DFT results

Q: What does r2SCAN+SOC give for tetragonal AgCu4Zn5 (P4/mmm)?
A: The theoretical E_gap is 0.00 eV.

Task: estimate the SG4 result for a neutral Ge vacancy in Sr5Ge2Si (I4/mcm) (32-atom cell, from the pure elements) (remark: doubtful: it includes the strain energy of another functional's geometry).
Answer: ΔEf 1.76 eV

Task: estimate the HSE06 result for monoclinic Ba4Ca2FeRuSe12 (C2/m).
Answer: largest atomic spin magnetic moment 3.482 μ_B

Task: estimate the PBEsol result for rhombohedral Mn3Co2Te6 (R-3).
Answer: Voigt-Reuss-Hill Poisson ratio ν_VRH 0.260, polycrystalline longitudinal sound velocity 3.779 km s⁻¹, polycrystalline transverse sound velocity 2.154 km s⁻¹ and Debye temperature derived from elastic moduli 263.4 K

Q: What does PBEsol give for tetragonal HfZr3Ti4Pd4 (I4mm)?
A: The D(E) averaged from about 0.4 eV below to about 0.4 eV above EF is 0.776 states/eV per atom and the enthalpy of mixing ΔH_mix from the P4/mmm end members ZrTiPd and HfTiPd is -0.275 meV/atom.

Q: What does PET-OMat-S (machine-learned potential) give for the neutral indium vacancy (7-fold site) in cubic Co3In7 (Im-3m) (40-atom cell, In-rich growth conditions)?
A: The ΔEf is 0.80 eV.

Task: estimate the r2SCAN+D3(BJ) result for a substitutional rhenium impurity at the molybdenum site (site 3 of 4) in monoclinic WMo4S8Se2 (Cm) (on 1 of 12 sublattice sites).
Answer: theoretical electronic gap between occupied and empty levels 0.000 eV

Task: estimate the AM05 result for a substitutional barium impurity at the hafnium site (12-fold site) in tetragonal Hf5Te4 (I4/m) (on 1 of 15 sublattice sites) (remark: doubtful: it includes the strain energy of another functional's geometry).
Answer: energy of substitution 2.85 eV

Task: estimate the HSE06 result for monoclinic Cu2CdGeS3Te (Cm).
Answer: shortest interatomic distance 2.250 angstrom

Q: What does PBEsol give for the neutral tantalum vacancy (next to 1 Al and 13 Ta) in tetragonal Ta8Al (I4/mmm) (27-atom cell, Al-rich growth conditions)?
A: The ΔEf is 3.06 eV.

Task: estimate the r²SCAN result for monoclinic RhNiCu2(010) (C2/m) (thickness t = 3.8 Å) (remark: doubtful).
Answer: E_vac − EF 4.39 eV

Task: estimate the HSE06 result for Mn2Fe4CoNi2Pd3 (Pmm2) (remark: doubtful: it includes the strain energy of another functional's geometry).
Answer: heat of formation -0.25 eV per atom

Q: What does TASK give for neutral indium on the aluminum site in trigonal In2AlPAs2 (P-3m1) (24-atom simulation cell)?
A: The D(E) averaged from about 0.4 eV below to about 0.4 eV above EF is 0.373 states/eV per atom.

Q: What does HSE06 give for MnP-type VS(110) (thickness t = 8.3 Å)?
A: The theoretical E_gap is 0.00 eV.

Q: What does HSE06 give for cubic CeNiBi (F-43m)?
A: The magnetic moment is 0.33 μB per atom.

Q: What does mBEEF give for Ti2VSn (P4/mmm)?
A: The D(E) averaged from about 0.2 eV below to about 0.2 eV above EF is 0.727 states/eV per atom and the average Fermi velocity is 3.249 10⁵ m/s.

Task: estimate the r2SCAN+rVV10 result for monoclinic PtGeS2Se (C2/m).
Answer: theoretical largest energy gap near the Fermi level 1.134 eV and theoretical electronic gap between occupied and empty levels 1.134 eV

Q: What does r²SCAN give for monoclinic Sr2ZnPAs(100) (P2_1/m) (thickness t = 7.0 Å)?
A: The E_surf is 0.40 J m-2.

Q: What does HISS give for a substitutional gold impurity at the palladium site (4-fold site) in tetragonal Y2Pd3ZnSi4 (P-4m2) (on 1 of 12 sublattice sites)?
A: The D(E) averaged from about 0.4 eV below to about 0.4 eV above EF is 0.256 states/eV per atom.

Task: estimate the HSE06 result for a substitutional tin impurity at the niobium site in cubic Ba2AlNbO6 (Fm-3m) (on 1 of 4 sublattice sites) (remark: doubtful: the moment doesn't fit the electron count, so bands are partly filled on this k-mesh).
Answer: theoretical largest energy gap near the Fermi level 4.175 eV, theoretical electronic gap between occupied and empty levels 0.000 eV, total spin magnetic moment of the cell 0.500 μ_B and largest atomic spin magnetic moment 0.065 μ_B

Task: estimate the PBEsol result for orthorhombic CdSiSbAs (I2_12_12_1).
Answer: polycrystalline transverse sound velocity 2.254 km s⁻¹ and Debye temperature derived from elastic moduli 250.8 K

Task: estimate the LDA result for the neutral cesium vacancy (9-fold site) in triclinic Cs3SnPSe7 (P-1) (24-atom simulation cell).
Answer: total spin magnetic moment of the cell 0.966 μ_B and largest atomic spin magnetic moment 0.158 μ_B

Task: estimate the PBEsol result for the (100) surface of NiCu5 (C2/m) (15.0 Å film).
Answer: E_vac − EF 4.52 eV

Task: estimate the rVV10 result for a two-dimensional structure of monoclinic ZrSnS2Se2 (C2/m) (1-layer) (remark: doubtful).
Answer: E_vac − EF 6.33 eV

Task: estimate the LDA result for the neutral tellurium vacancy (site 1 of 4) in monoclinic Hg6ZnSe3Te4 (Cm) (supercell size: 42 atoms, reference: pure elements) (remark: doubtful: it includes the strain energy of another functional's geometry).
Answer: ΔEf 2.16 eV

Task: estimate the EAM (force field) result for PdAu3Al (C2/m).
Answer: V/N 16.5 A^3/atom

Task: estimate the MACE-MPA-0 (machine-learned potential) result for the neutral aluminum vacancy (4-fold site) in tetragonal Sr2AuZn4Al3 (P-4m2) (supercell size: 40 atoms, reference: pure elements).
Answer: ΔEf 0.80 eV

Q: What does PET-MAD-S 1.6+D3(BJ) (machine-learned potential) give for monoclinic SrGeF (C2/m)?
A: The V/N is 20.5 A^3/atom.

Q: What does HSE06 give for neutral platinum on the hafnium site in monoclinic La2HfZrPt2 (C2/c) (supercell size: 24 atoms, reference: pure elements) (remark: doubtful: it includes the strain energy of another functional's geometry)?
A: The ΔEf is 0.31 eV.

Q: What does PBEsol give for monoclinic In2MnTi2S6 (C2/m)?
A: The D(E) averaged from about 0.4 eV below to about 0.4 eV above EF is 0.529 states/eV per atom, the spin polarization near EF is 9.06 % and the largest atomic spin magnetic moment is 3.258 μ_B.

Task: estimate the r²SCAN result for monoclinic La6P5S (C2/m).
Answer: shortest interatomic distance 2.992 angstrom

Task: estimate the PBEsol result for orthorhombic BaAg2HfSe4(001) (I222) (thickness t = 8.5 Å).
Answer: E_surf 0.24 J m-2